clean α-Al2O3(0001), surface Al atom (bonded to 3 O, and to O of the adsorbate; 0.3 Å above the adsorbate-free surface's top heavy atom) beside intact adsorbed acetylacetone (enol), adsorbate coverage of 0.73 per nm²
functional: PBEsol ΔSCF on r2SCAN+rVV10 geometries
remark: its calibration, in a metal, may not carry over; at best metastable, as a reacted form is lower
Al 2p3/2 binding energy (referenced to the vacuum level of the adsorbate-free surface, calibrated to one measured line): 78.51 eV

clean (110) surface of RuAl, surface Al atom (bonded to 6 Ru and 4 Al, and to I and Hf of the adsorbate; 0.1 Å below the adsorbate-free surface's top heavy atom; one of 2 alike) beside intact adsorbed HfI4, adsorbate coverage of 1.00 per nm²
functional: PBEsol ΔSCF on r2SCAN+rVV10 geometries
remark: its lab check passed, but had no case like this; partly dissociated, with a bond stretched by over 18%; its calibration, in a metal, may not carry over
binding energy E_b of the aluminum 2p3/2 level with respect to the Fermi energy after calibration to one experimental line: 72.09 eV

clean (10-10) surface of AlN, surface Al atom (bonded to 3 N, and to Cl of the adsorbate; level with the adsorbate-free surface's top heavy atom; Al-N 1.85 to 1.91 Å, Al-adsorbate Cl 2.34 Å; one of 2 alike) beside reacted AlCl3 (split into AlCl2 (on Al and N) and Cl (on Al)), adsorbate coverage of 1.08 per nm²
functional: r2SCAN ΔSCF on r2SCAN+rVV10 geometries
remark: its lab check passed, but had no case like this; its calibration, in a metal, may not carry over; other products may be lower
Al 2p3/2 binding energy (referenced to the vacuum level of the adsorbate-free surface, calibrated to one measured line): 78.78 eV

clean (110) surface of NiAl, surface Al atom (bonded to 6 Ni and 2 Al, and to N of the adsorbate; 0.4 Å above the adsorbate-free surface's top heavy atom; one of 2 alike) beside intact adsorbed Zr(NMe2)4, adsorbate coverage of 1.08 per nm²
functional: PBEsol ΔSCF on r2SCAN+rVV10 geometries
remark: its lab check passed, but had no case like this; its calibration, in a metal, may not carry over
binding energy E_b of the aluminum 2p3/2 level with respect to the Fermi energy after calibration to one experimental line: 72.65 eV

silanol-terminated SiO2 (α-cristobalite, (101) face) with 4.9 single ≡Si–OH sites per nm², Al atom (in C6H19AlHfN3O2; bonded to 2 O, and to 2 O of the surface) of the adsorbed product of the step Al-O-H* + Hf(NMe2)4 → Al-O-Hf(NMe2)3* + HNMe2 (earlier: AlMe3 monomer binds at O-H and loses Me as CH4, then H2O replaces the grafted group's Me with OH, releasing CH4 (twice)), adsorbate coverage of 0.61 per nm²
functional: HSE06 ΔSCF on r2SCAN+rVV10 geometries
remark: its lab check passed, but had no case like this; its calibration, in a metal, may not carry over; the product may have lower forms
Al 2p3/2 binding energy (referenced to the vacuum level of the adsorbate-free surface, calibrated to one measured line): 79.99 eV